{"compound": "hydrogen-terminated silicon (111) with one Si-H bond per top-layer atom", "system": "etch step (*Si)SiI3 + HF(g) + H2O(g) → *SiH + H2O(g) + SiI3F(g) (HF breaking the last Si-Si back bond, with H2O as the proton's relay), 1.15 nm² surface cell", "method": "r²SCAN+rVV10", "remark": "the saddle covers only part of the step", "change Δp in the outward component of the cell's electric dipole moment from the starting surface to the activated complex [e Å]": 0.22, "Hirshfeld charge of the reacting F in the TS [e]": -0.18, "Hirshfeld charge of the reacting O in the TS [e]": -0.08}